Calculated properties

According to r2SCAN meta-GGA, Sr2Pt6AlB (R-3m) has an E_form of -0.83 eV/atom. At the r2SCAN meta-GGA level, Sr2Cu(PO4)2 (C2/m) shows an E_form of -2.69 eV/atom. At the r2SCAN+rVV10 level, Ba2U(SH)S4 (Cmc21) shows an E_form of -1.77 eV/atom. According to r2SCAN+U, BaMn2AmO5 (P4/mmm) has an E_form of -2.68 eV/atom.